[DFT (r2SCAN)] ordered Ba2Zn0.75Cd0.25 (C2/m): average bond length from Zn to its 8 closest atoms = 3.516 Å, average bond length from Cd to its 8 closest atoms = 3.563 Å
[DFT-PBEsol] Zn2AlMo3V6 (Immm): average bond length from Zn to its 8 closest atoms = 2.603 Å